Calculated properties

compound	symmetry	functional	result
CsAgHgS2	Cmme	r2SCAN+rVV10	Cs 5p electron count per atom (filled states) 6.0; occupied Cs 5p band center relative to the valence band maximum -8.33 eV; Ag 4d electron count per atom (filled states) 9.7; occupied Ag 4d band center relative to the valence band maximum -3.57 eV; Hg 5d electron count per atom (filled states) 10; occupied Hg 5d band center relative to the valence band maximum -6.51 eV
KCoB4O6F3	P2_1/c	r2SCAN+U	E_f -2.70 eV/atom
YRh2Ga	P4/mmm	DFT-r2SCAN	reflection dip wavelength λ_dip 610 nm; dip reflectance 51 %
Sr2Ag4ZnSn3	P-4m2	DFT-r2SCAN	abs. cross section per particle volume (small sphere in water, 400–700 nm) 30 μm²/μm³; abs. cross section per particle volume (small sphere in water, 700–1350 nm) 5.5 μm²/μm³